ordered ScTa0.5Nb0.5O4 (space group No. 3)
functional: DFT-PBEsol
mixing enthalpy with respect to P2/c ScTaO4 and P2/c ScNbO4: 0.022 meV atom⁻¹